HfP₂O₆F₂ [P3̄m1], isolated sheet, 1 layer
functional: rVV10
E_form: -2.78 eV per atom

AgCu₈ [R3̄]
functional: SOGGA
remark: doubtful: it includes the strain energy of another functional's geometry
E_form: 0.05 eV per atom

minium (Pb₃O₄)
functional: HSE06
remark: doubtful: it includes the strain energy of another functional's geometry
E_form: -1.01 eV per atom
measured: formation enthalpy = -176 kcal/mol (298 K)

Cd₄HgTeSSe₃ [Pm]
functional: r2SCAN
E_form: -0.60 eV per atom

LiCuHPS₄ [P1]
functional: WC
remark: doubtful: it includes the strain energy of another functional's geometry
E_form: -0.47 eV per atom

HfZrMoGe₂ [Cmmm]
functional: r2SCAN
E_form: -0.71 eV per atom

TaTiNb5V5 [P2/m]
functional: LDA
remark: doubtful: it includes the strain energy of another functional's geometry
E_form: 0.10 eV per atom

Zr₄C₂TeSe [P6̄m2]
functional: MACE-MPA-0 (machine-learned potential)
E_form: -1.07 eV per atom